Computed values

## GeN8Si2Sn3 (space group R3m), As substitutional on N (AsN) (next to 2 Si and 2 Sn), 1 out of 16
DFT (LDA) results
remark: doubtful: it includes the strain energy of another functional's geometry
ΔE_sub: 3.8 eV

## pentaniobium trisilicide (space group P63/mcm), W substitutional on Si (WSi), 1 out of 12
DFT-HSE06 results
ΔE_sub: 3.1 eV

## BaOSr2 (space group Fd-3m), Hf substitutional on Sr (HfSr), 1 out of 16
rev-vdW-DF2 results
remark: doubtful: it includes the strain energy of another functional's geometry
ΔE_sub: 0.3 eV

## Lu2O7SiTi (space group Cm), N substitutional on O (NO) (site 3 of 5), 1 out of 21
DFT-PBEsol results
ΔE_sub: 5.2 eV

## B2Ta3 (space group P4/mbm), Hf substitutional on Ta (HfTa) (12-fold site), 1 out of 24
DFT (LDA) results
remark: doubtful: it includes the strain energy of another functional's geometry
ΔE_sub: 0.7 eV

## red lead (Pb3O4), Cr substitutional on Pb (CrPb) (6-fold site), 1 out of 12
DFT (LDA) results
remark: doubtful: it includes the strain energy of another functional's geometry
ΔE_sub: -2.0 eV

## Al5As2In3P6 (space group Pm), Pb substitutional on In (PbIn) (site 2 of 3), 1 out of 6
GAM results
ΔE_sub: 1.6 eV

## Ba2ZnO3 (space group C2/c), Y substituting for Ba (site 1 of 2), 1 in 8
DFT-HSE06 results
remark: doubtful: it includes the strain energy of another functional's geometry
ΔE_sub: 0.3 eV

## Pb4Sn2S3Te3 (space group P3m1), Li substituting for Sn (next to 3 S and 3 Te), 1 in 6
PET-OMat-S (machine-learned potential) results
ΔE_sub: -1.1 eV

## CSi11 (space group P3m1), Ge substitutional on C (GeC), 1 out of 4
DFT-PBEsol results
ΔE_sub: -2.8 eV

## rutile titanium(IV) oxide (space group P42/mnm), Y substitutional on Ti (YTi), 1 out of 8
DFT-PBEsol results
ΔE_sub: 1.6 eV

## GeO8TiZr2 (space group I-4), Sb substitutional on Ge (SbGe), 1 out of 4
r²SCAN+rVV10 results
ΔE_sub: 3.2 eV

## β-niobium hemicarbide (space group P-31m), W substitutional on Nb (WNb), 1 out of 18
PET-OMat-S (machine-learned potential) results
ΔE_sub: 0.6 eV

## wurtzite-stannite Cu2MgSe4Si, In substitutional on Si (InSi), 1 out of 4
PET-OMat-S (machine-learned potential) results
ΔE_sub: -0.1 eV

## S5SeTa2W (space group Cm), Te substitutional on S (TeS) (site 3 of 3), 1 out of 20
r²SCAN+D3(BJ) results
ΔE_sub: 1.5 eV

## CsK4CuO2Se (space group P4/mmm), F substituting for O, 1 in 8
DFT-PBEsol results
ΔE_sub: -0.3 eV

## Ga5IrZr3 (space group P31m), Sn substitutional on Ga (SnGa) (12-fold site), 1 out of 15
DFT-r2SCAN results
ΔE_sub: 1.0 eV

## rhombohedral bismuth iron oxide, Ta substitutional on Fe (TaFe), 1 out of 6
DFT-r2SCAN results
ΔE_sub: -3.1 eV

## CdMgO4Zn2 (space group Pmm2), Hg substitutional on Zn (HgZn), 1 out of 8
WC results
remark: doubtful: it includes the strain energy of another functional's geometry
ΔE_sub: 2.5 eV

## MnPt3Si4Y2 (space group P-4m2), Mo substitutional on Mn (MoMn), 1 out of 4
r²SCAN+rVV10 results
remark: doubtful: it includes the strain energy of another functional's geometry
ΔE_sub: -2.4 eV

## In3Ga2AlN6 (space group P2), O substituting for N (next to 2 Ga and 2 In), 1 in 12
SevenNet-l3i5 (machine-learned potential) results
ΔE_sub: -2.1 eV

## MgIn2GeN4 (space group I-42m), Cu substituting for Mg, 1 in 5
PET-OMat-S (machine-learned potential) results
ΔE_sub: 3.4 eV

## PbCd3Se2Te2 (space group Cm), Sb substituting for Te (next to 4 Cd), 1 in 8
r²SCAN+rVV10 results
ΔE_sub: 1.6 eV

## Cd2P4Sr3 (space group C2/m), Si substitutional on P (SiP) (8-fold site), 1 out of 16
DFT (LDA) results
remark: doubtful: it includes the strain energy of another functional's geometry
ΔE_sub: 1.2 eV